First-principles data

Crystal  Symmetry  System  Method  Remark  Result
IrCu  -  (100) slab, about 11 Å thick ({111} on the underlying cubic axes)  HSE06  -  density of states within about 0.2 eV of the Fermi level 0.816 states/eV per atom
cubic TiPtCuAl  F-43m, No. 216  neutral antisite Ti on the Pt sublattice, 32-atom cell  r2SCAN  -  mean outward shift of the defect site's first shell of neighbours 0.024 Å; largest shift of a host atom 0.117 Å
triclinic Au2Ag8InSn  P-1, No. 2  -  PBEsol  -  volume 17.5 Å³ per atom
half-Heusler TiPtGe  F-43m, No. 216  Ru at the Ti position, 1 in 8  PBEsol  doubtful: the cell isn't fully relaxed  computed widest gap near the Fermi level 0.368 eV; computed gap between filled and empty levels 0.036 eV
Ba2AuGa3Ge4  P-4m2  -  r2SCAN  -  lattice constant a 4.724 Å; lattice constant c 10.24 Å
tetragonal TiRh5Zn2  I4/mmm, No. 139  -  r2SCAN  -  lattice constant a 3.949 Å; lattice constant c 14.03 Å
Mn3Sn  P63/mmc  (10-10) surface, 13.9 Å film  PBEsol  doubtful  density of states within about 0.2 eV of the Fermi level 1.046 states/eV per atom; spin polarisation near the Fermi level 3.64 %; largest spin moment on one atom 2.492 μB
tetragonal TaVW4  P4/mmm, No. 123  (110)-oriented surface, 6.7 Å film  MACE-MPA-0 (machine-learned potential)  -  surface energy 3.05 J/m²
YCoAl2  -  (001) film, about 14 Å thick, with Ge for the outermost Al  LDA  -  work function 4.30 eV
monoclinic Hf4Nb2Al3C3  C2/c, No. 15  neutral C vacancy (site 2 of 2), 24-atom cell, from the pure elements  HSE06  doubtful: it includes the strain energy of another functional's geometry  defect formation energy 3.43 eV
cubic Co (cobalt metal)  Fm-3m, No. 225  (111)-oriented surface, 4.0 Å film  HSE06  doubtful  net moment 2.00 μB per atom
rhombohedral CsPtF6  R-3m, No. 166  (11-20)-oriented surface, 12.0 Å film  BLYP  -  density of states within about 0.2 eV of the Fermi level 1.723 states/eV per atom
cubic NbO (niobium(II) oxide)  Pm-3m, No. 221  S at the O position, 1 in 12  r2SCAN  -  lattice constant a 4.275 Å; mean distance from the doped site to its 4 nearest neighbours 2.315 Å; change in volume per atom 4.117 %
ZrS2Br2  -  Sb substituting for S (site 1 of 2) in a sheet, 25% Sb  HSE06  -  lattice constant a 6.909 Å; lattice constant b 12.61 Å; height between the outermost atoms 4.276 Å; mean distance from the doped site to its nearest neighbour 2.382 Å; change in area per atom 5.554 %
BaHfSe3  Cmcm  (110) surface, 10.0 Å film  PBEsol  -  electron affinity 3.88 eV
RbTlClBr  P4/mmm  neutral Rb interstitial, 32-atom cell  MS0  -  net spin moment of the cell 0.994 μB; largest spin moment on one atom 0.079 μB